C₂Ta₃ (space group No. 166), (112̄0) face, 7.8 Å film | HSE06 (remark: doubtful: it includes the strain energy of another functional's geometry) | surface energy per unit area 3.80 J/m²
BaBi₂Mg₂ (space group No. 139), (101) face, 4.4 Å film | HSE06 | surface energy per unit area 0.44 J/m²
AlCuIrTi (space group No. 216), (110) face, 4.3 Å film | r2SCAN+D3(BJ)-ATM | surface energy per unit area 2.19 J/m²
Ag7In3 (space group C2/m), (110) surface, 8.1 Å film | BEEF-vdW (remark: doubtful: it includes the strain energy of another functional's geometry) | surface energy per unit area 0.69 J/m²
CuSe₂Y (space group No. 156), (112̄0) face, 6.1 Å film | r2SCAN | surface energy per unit area 0.69 J/m²
Ag₂Al₂Ba (space group No. 139), (100) face, 6.7 Å film | r2SCAN | surface energy per unit area 0.75 J/m²
Al₂As₄Ba₂Sr (space group No. 12), (010) face, 6.2 Å film | PET-OMat-S (machine-learned potential) | surface energy per unit area 0.72 J/m²
Ge₂Ni₃SiTi₃ (space group No. 189), (101̄0) face, 10.7 Å film | LDA (remark: doubtful: it includes the strain energy of another functional's geometry) | surface energy per unit area 2.64 J/m²